With r2SCAN, we obtain for Al3Ga3P4As2 (P3m1) an elastic tensor component C$_{13}$ of 40.08 GPa, an elastic tensor component C$_{33}$ of 173.6 GPa, an elastic tensor component C$_{44}$ of 45.90 GPa, a Poisson's ratio (Voigt–Reuss–Hill average) of 0.244, a Vickers hardness (empirical model) of 7.861 GPa and a longitudinal acoustic velocity (polycrystalline average) of 6.462 km/s.
Calculations on Ge$_{3}$C (P3m1) with PBEsol yield an elastic tensor component C$_{13}$ of 56.62 GPa, an elastic tensor component C$_{33}$ of 228.1 GPa, an elastic tensor component C$_{44}$ of 50.12 GPa, a Poisson's ratio (Voigt–Reuss–Hill average) of 0.282, a Vickers hardness (empirical model) of 7.170 GPa and a longitudinal acoustic velocity (polycrystalline average) of 5.273 km/s.
Calculations on LiAg$_{2}$SbS$_{4}$ (I$\bar{4}$) with PBEsol yield an elastic tensor component C$_{13}$ of 39.79 GPa, an elastic tensor component C$_{33}$ of 53.73 GPa, an elastic tensor component C$_{44}$ of 17.28 GPa, a Poisson's ratio (Voigt–Reuss–Hill average) of 0.367, a longitudinal acoustic velocity (polycrystalline average) of 3.846 km/s and a v$_{t}$ (polycrystal) of 1.761 km/s.
Calculations on Ba$_{3}$O$_{2}$Te (P$\bar{3}$m1) with PBEsol yield an elastic tensor component C$_{13}$ of 38.90 GPa, an elastic tensor component C$_{33}$ of 85.43 GPa, an elastic tensor component C$_{44}$ of 34.01 GPa, a Poisson's ratio (Voigt–Reuss–Hill average) of 0.310, a longitudinal acoustic velocity (polycrystalline average) of 3.785 km/s and a v$_{t}$ (polycrystal) of 1.987 km/s.
Calculations on NaLiBe$_{2}$P$_{2}$ (P$\bar{3}$m1) with PBEsol yield an elastic tensor component C$_{13}$ of 15.85 GPa, an elastic tensor component C$_{33}$ of 53.02 GPa, an elastic tensor component C$_{44}$ of 24.93 GPa, a Poisson's ratio (Voigt–Reuss–Hill average) of 0.191, a longitudinal acoustic velocity (polycrystalline average) of 7.483 km/s and a v$_{t}$ (polycrystal) of 4.623 km/s.
Calculations on PbPtWO$_{6}$ (P312) with LDA yield an elastic tensor component C$_{13}$ of 80.96 GPa, an elastic tensor component C$_{33}$ of 99.19 GPa, an elastic tensor component C$_{44}$ of 45.84 GPa, a Poisson's ratio (Voigt–Reuss–Hill average) of 0.333, a longitudinal acoustic velocity (polycrystalline average) of 4.221 km/s and a v$_{t}$ (polycrystal) of 2.111 km/s.
Calculations on CdAl$_{4}$P$_{4}$Se (R3m) with PBEsol yield an elastic tensor component C$_{13}$ of 45.97 GPa, an elastic tensor component C$_{33}$ of 154.3 GPa, an elastic tensor component C$_{44}$ of 31.08 GPa, a Poisson's ratio (Voigt–Reuss–Hill average) of 0.296, a longitudinal acoustic velocity (polycrystalline average) of 6.300 km/s and a v$_{t}$ (polycrystal) of 3.389 km/s.
With PBEsol, we obtain for Be2CuGaSe4 (I-42m) an elastic tensor component C$_{13}$ of 58.22 GPa, an elastic tensor component C$_{33}$ of 113.7 GPa, an elastic tensor component C$_{44}$ of 52.69 GPa, a Poisson's ratio (Voigt–Reuss–Hill average) of 0.275, a longitudinal acoustic velocity (polycrystalline average) of 5.041 km/s and a v$_{t}$ (polycrystal) of 2.808 km/s.
With vdW-DF2, we obtain for LiLuS2 (R-3m) an elastic tensor component C$_{13}$ of 20.10 GPa, an elastic tensor component C$_{33}$ of 80.49 GPa, an elastic tensor component C$_{44}$ of 19.48 GPa, a Poisson's ratio (Voigt–Reuss–Hill average) of 0.247, a longitudinal acoustic velocity (polycrystalline average) of 4.255 km/s and a v$_{t}$ (polycrystal) of 2.466 km/s.
With PBEsol, we obtain for SrAl$_{2}$C$_{2}$ (P$\bar{3}$m1) an elastic tensor component C$_{13}$ of 48.77 GPa, an elastic tensor component C$_{33}$ of 256.4 GPa, an elastic tensor component C$_{44}$ of 100.5 GPa, a Poisson's ratio (Voigt–Reuss–Hill average) of 0.165, a longitudinal acoustic velocity (polycrystalline average) of 8.134 km/s and a v$_{t}$ (polycrystal) of 5.153 km/s.
With PBEsol, we obtain for Sr$_{4}$PbS$_{5}$ (I4/mmm) an elastic tensor component C$_{13}$ of 18.44 GPa, an elastic tensor component C$_{33}$ of 126.2 GPa, an elastic tensor component C$_{44}$ of 22.62 GPa, a Poisson's ratio (Voigt–Reuss–Hill average) of 0.248, a longitudinal acoustic velocity (polycrystalline average) of 4.677 km/s and a v$_{t}$ (polycrystal) of 2.708 km/s.
Calculations on Rb$_{2}$SnH$_{6}$ (P$\bar{3}$m1) with PBEsol yield an elastic tensor component C$_{13}$ of 9.29 GPa, an elastic tensor component C$_{33}$ of 26.93 GPa, an elastic tensor component C$_{44}$ of 11.82 GPa, a Poisson's ratio (Voigt–Reuss–Hill average) of 0.224, a longitudinal acoustic velocity (polycrystalline average) of 3.140 km/s and a v$_{t}$ (polycrystal) of 1.874 km/s.
With HSE06, we obtain for BaZnGa (P$\bar{6}$m2) an elastic tensor component C$_{13}$ of 20.10 GPa, an elastic tensor component C$_{33}$ of 50.56 GPa, an elastic tensor component C$_{44}$ of 13.93 GPa, a Poisson's ratio (Voigt–Reuss–Hill average) of 0.339, a longitudinal acoustic velocity (polycrystalline average) of 3.070 km/s and a v$_{t}$ (polycrystal) of 1.516 km/s.
Calculations on KRb2TeF (P4/mmm) with r2SCAN yield an elastic tensor component C$_{13}$ of 11.63 GPa, an elastic tensor component C$_{33}$ of 40.09 GPa, an elastic tensor component C$_{44}$ of 13.77 GPa, a Poisson's ratio (Voigt–Reuss–Hill average) of 0.239, a longitudinal acoustic velocity (polycrystalline average) of 3.277 km/s and a v$_{t}$ (polycrystal) of 1.919 km/s.
With PBEsol, we obtain for Ga$_{2}$Al$_{5}$N$_{7}$ (R3m) an elastic tensor component C$_{13}$ of 84.04 GPa, an elastic tensor component C$_{33}$ of 424.3 GPa, an elastic tensor component C$_{44}$ of 98.74 GPa, a Poisson's ratio (Voigt–Reuss–Hill average) of 0.257, a Vickers hardness (empirical model) of 17.28 GPa and a longitudinal acoustic velocity (polycrystalline average) of 9.223 km/s.
Calculations on AuRhO$_{2}$ (P6$_{3}$/mmc) with HSE12s yield an elastic tensor component C$_{13}$ of 153.0 GPa, an elastic tensor component C$_{33}$ of 442.6 GPa, an elastic tensor component C$_{44}$ of 37.09 GPa, a Poisson's ratio (Voigt–Reuss–Hill average) of 0.354, a longitudinal acoustic velocity (polycrystalline average) of 5.111 km/s and a v$_{t}$ (polycrystal) of 2.427 km/s.